crystal  space group  functional  remark  highest zone-center phonon frequency [cm-1]
MgNY₃  Pm3̄m, No. 221  r2SCAN  without LO-TO splitting  328